Within LAK ΔSCF on r²SCAN geometries, a Zn atom (neighbours O at 1.86, 1.91 and 2.02 Å; nearest metal Ga at 2.92 Å) in amorphous Ga-Zn oxide (Ga:Zn = 1:5) (defect-free, quenched sample 4) (remark: not checked against measurements; a learned potential made the glass) is found to have a Zn 2p core-level binding energy shift relative to the Zn average in the defect-free film of 0.65 eV.